1. Yb(NO3)3 (No. 14): r2SCAN+rVV10 average volume per atom 11.9 Å³ per atom
2. Hg3TiO2F6 (No. 166): r2SCAN+rVV10 average volume per atom 14.2 Å³ per atom